Calculated properties

tetragonal (P42/nmc) Hf0.25Zr0.75O2 with Ti on 3.12% of the cation sites (stress-free, one quasi-random Zr24Hf7TiO64 cell) was studied in r2SCAN+rVV10 (remark: not checked against measurements), where its K_VRH equals 194 GPa and its GH equals 66 GPa.
Within GGA-PBEsol, thulium-doped Hf0.5Zr0.5O2 in the polar Pca2_1 phase, Tm on 6.25% of cation sites with compensating V_O on 1.56% of O sites (zero stress, one Hf15Zr15Tm2O63 special quasirandom structure (SQS)) (remark: not checked against measurements) is found to have a K_VRH of 209 GPa and a GH of 100 GPa.
calcium-doped Hf0.25Zr0.75O2 in the polar Pca2_1 phase, Ca on 6.25% of cation sites with compensating V_O on 3.12% of O sites (zero stress, one Zr23Hf7Ca2O62 special quasirandom structure (SQS)) was studied in DFT-LDA (remark: not checked against measurements), where its K_VRH equals 217 GPa and its GH equals 97 GPa.
Within DFT-LDA, polar orthorhombic (Pca21) HfO2 with Ba on 6.25% of the cation sites and W on 6.25% of the cation sites (zero stress, one Hf28Ba2W2O64 special quasirandom structure (SQS)) (remark: not checked against measurements; uncertain, as one strain is very soft) is found to have a K_VRH of 210 GPa and a GH of 99 GPa.
polar orthorhombic (Pca21) ZrO2 with Ba on 3.12% of the cation sites and W on 3.12% of the cation sites (stress-free, one quasi-random Zr30BaWO64 cell) was studied in r2SCAN+rVV10 (remark: not checked against measurements; uncertain, as one strain is very soft), where its K_VRH equals 184 GPa and its GH equals 98 GPa.
europium-doped Hf0.5Zr0.5O2 in the polar Pca2_1 phase, Eu on 12.5% of cation sites with compensating V_O on 3.12% of O sites (zero stress, one Hf14Zr14Eu4O62 special quasirandom structure (SQS)) was studied in r²SCAN (remark: not checked against measurements), where its K_VRH equals 197 GPa and its GH equals 87 GPa.
Within HSE, polar orthorhombic (Pca21) HfO2 with La on 6.25% of the cation sites and V on 6.25% of the cation sites (zero stress, one Hf28La2V2O64 special quasirandom structure (SQS)) (remark: not checked against measurements; uncertain, as one strain is very soft) is found to have a K_VRH of 172 GPa and a GH of 75 GPa.